DFT results

We ran r²SCAN with the gap of HSE06, with independent particles on SrLaNb2O3N3 (P1) and found that its highest principal refractive index at 633 nm is 2.91.